1. Zn₃SeS₂ in #9: r2SCAN meta-GGA (remark: signs depend on the cell's orientation) linear electrooptic coefficient r33 (ionic term) 0.46 pm/V, linear electrooptic coefficient r11 (ionic term) -0.32 pm/V, linear electrooptic coefficient r62 (ionic term) 0.31 pm/V, linear electrooptic coefficient r21 (ionic term) 0.31 pm/V, linear electrooptic coefficient r42 (ionic term) -0.23 pm/V, linear electrooptic coefficient r51 (ionic term) -0.23 pm/V
2. MnHfSnO₆ in #102, absolute temperature 300 K: r²SCAN+U cubic anharmonicity of the forces at classical thermal amplitudes as a percentage of the harmonic term 14, percentage contribution of four-phonon processes to the scattering of heat-carrying phonons 3, percentage of lattice thermal conductivity from wave-like tunnelling 3
3. BaIn(BO₃)F₂ in #176, absolute temperature 300 K: r2SCAN meta-GGA phonon frequency at which cumulative κ_lat reaches 50% of the total 56 1/cm, phonon frequency at which cumulative κ_lat reaches 90% of the total 307 1/cm
4. Sr₅TeSe₄ in #87: r²SCAN and r²SCAN+rVV10 electronic part of the relative permittivity (εel) 4.87, lattice contribution to the permittivity ε_latt 5.67, optical refractive index 2.21, birefringence 0.000, optical reflectivity at photon energies below Eg 0.142, clamped-ion polarisability 42.7 Å³ per formula unit
5. ordered Hg₀.₅Cd₀.₂₅Zn₀.₂₅S in #121: r2SCAN meta-GGA per-axis rms displacement of Hg atoms from equilibrium at 298 K 0.165 Å, per-axis rms displacement of Cd atoms from equilibrium at 298 K 0.135 Å, per-axis rms displacement of Zn atoms from equilibrium at 298 K 0.121 Å, per-axis rms displacement of S atoms from equilibrium at 298 K 0.117 Å
6. Sr₃ScIrO₆ in #167: r2SCAN meta-GGA Fröhlich α (electrons) 3.85, polaron binding energy for electrons 209 meV, hole Fröhlich coupling constant 3.42, binding energy of the hole polaron 187 meV, hole polaron effective mass 4.1 m0, mean polar LO phonon energy 53 meV
7. CsFe₃(SeO₃)₂F₆ in #164: r²SCAN+U root mean square atomic displacement (O, ∥ c, 298 K) 0.142 Å, r.m.s. amplitude of thermal vibration of O transverse to the c-axis at T = 298 K 0.114 Å, root mean square atomic displacement (F, ∥ c, 298 K) 0.167 Å, r.m.s. amplitude of thermal vibration of F transverse to the c-axis at T = 298 K 0.133 Å
8. Pr₃WO₆(BO₃) in #173: r2SCAN meta-GGA specific heat capacity at constant volume cV (T = 298 K) 0.336 J g⁻¹ K⁻¹